Calculated properties

formula	space group	system	functional	Cl–Si separation averaged over 2 neighbours of the defect's chlorine atom (96-site supercell, single-k-point sampling) [Å]
4H-SiC	P63mc	Cl on C's site next to Ga on Si's site, 4H polytype, charge 0, Cs symmetry	HSE06 at r²SCAN's lattice	2.226